compound & symmetry & system & method & remark & result \\
\hline
Si(100)-(2×1), with one H on each dimer atom & - & band of the antisymmetric Si-O stretch of O bonded to C and Si (mixed with the skeletal bend at Si bonded to C, two O and Si; one mode per cell) at the reacting site after the step Si-H* + Si(nPr)(OMe)3 → Si-Si(nPr)(OMe)2* + MeOH, 1.2 nm² cell & r2SCAN+rVV10 & the product may have lower forms & harmonic frequency ω 811 cm⁻¹; harmonic frequency with H replaced by D 773 cm⁻¹ \\
clean alpha-Al2O3 (0001) & - & band of the antisymmetric Al-O stretch of O bonded to three Al and Hf (mixed with the skeletal bend at Al bonded to six O; one mode per cell) at the reacting site after the step HfCl4 → HfCl3* + Cl*, 1.4 nm² cell & DFT (PBEsol) & such values missed their lab check in r2SCAN+rVV10; the product may have lower forms & harmonic frequency ω 778 cm⁻¹ \\
α-cristobalite SiO2(101) with 4.9 single silanols per nm² & - & band of the C-C stretch of CH bonded to two C (mixed with the bend of CH bonded to two C; the highest in wavenumber of 4 such; 2 modes per cell) at the reacting site after the step O-H* + SiPh(OMe)3 → O-SiPh(OMe)2* + MeOH, 1.6 nm² cell & rev-vdW-DF2 & such values missed their lab check in r2SCAN+rVV10; the product may have lower forms & intensity-weighted harmonic frequency ΣI_iω_i/ΣI_i 1587 cm⁻¹ \\
beta-Si3N4 & P63/m & C on Si's site next to interstitial H, charge +1, C1 symmetry, local vibrational mode: the highest of 5, mainly a stretch of N-H & DFT (r2SCAN) & - & harmonic frequency ω 3607 cm⁻¹; harmonic wavenumber with deuterium substituted for the hydrogen atom of the defect 2628 cm⁻¹; harmonic LVM frequency for ¹⁵N instead of ¹⁴N at one nitrogen located 1.00 Å from the defect hydrogen 3600 cm⁻¹ \\
bare Al(111) & - & band of the Al-Cl stretch of Cl bonded to Al (one mode per cell) at the reacting site after the step HfCl4 → HfCl3* + Cl*, 1.1 nm² cell & DFT (PBEsol) & such values missed their lab check in r2SCAN+rVV10; the product may have lower forms & harmonic frequency ω 424 cm⁻¹ \\
gaseous AsHI⁺ & - & singlet, cation of: hydridoiodoarsenic & ωB97X-D3(BJ) & - & mode 1 harmonic frequency (3 modes sorted low to high) 332 cm⁻¹; mode 2 harmonic frequency (3 modes sorted low to high) 772 cm⁻¹; mode 3 harmonic frequency (3 modes sorted low to high) 2259 cm⁻¹ \\
gaseous IrO3⁺ & - & singlet, cation of: iridium trioxide & ωB97X-D3(BJ) & - & mode 1 harmonic frequency (6 modes sorted low to high) 179 cm⁻¹; mode 2 harmonic frequency (6 modes sorted low to high) 312 cm⁻¹; mode 3 harmonic frequency (6 modes sorted low to high) 314 cm⁻¹; mode 4 harmonic frequency (6 modes sorted low to high) 1058 cm⁻¹; mode 5 harmonic frequency (6 modes sorted low to high) 1058 cm⁻¹; mode 6 harmonic frequency (6 modes sorted low to high) 1113 cm⁻¹ \\
4H-silicon carbide & P63mc & complex formed by titanium incorporated on the silicon sublattice and a carbon self-interstitial (Ti_Si–C_i), 4H polytype, charge 0, Cs symmetry, local vibrational mode: the 3rd highest of 3, mostly of atoms other than the defect's C, in a phonon gap & PBEsol at r2SCAN's lattice & its lab check passed, but had no case like this & harmonic frequency ω 658 cm⁻¹ \\